DFT results

Q: What does MACE-MPA-0 (machine-learned potential) give for the point defect Rh(Ga)⁰ in Ga4Rh2Mn (P4/mmm) (28-atom supercell, elemental reference states)?
A: The E_f is 1.05 eV.

Task: estimate the r2SCAN result for the point defect Pd(Li) in h-lithium manganese borate (on 1 of 6 sublattice sites) (remark: not the ground state).
Answer: lattice constant a 8.185 Å, c 3.163 Å, ⟨d_NN⟩ (dopant site, 4-fold coordination) 2.258 Å and relative variation of the volume per atom 2.552 %